Computed values

Formula & Space group & Method & Result \\
\hline
C32H36AsClNO4Rh & P1 & r2SCAN+rVV10 & closest N–H contact distance 1.02 Å; closest H–C contact distance 1.08 Å; closest C–O contact distance 1.21 Å; distance between nearest carbon atoms 1.39 Å; closest C–As contact distance 1.94 Å; closest Rh–C contact distance 2.11 Å \\
monoclinic Ba6Sb2AsBr3 & C2/m, monoclinic & r2SCAN+rVV10 & closest Ba–As contact distance 3.26 Å; closest Ba–Sb contact distance 3.39 Å; closest Ba–Br contact distance 3.48 Å \\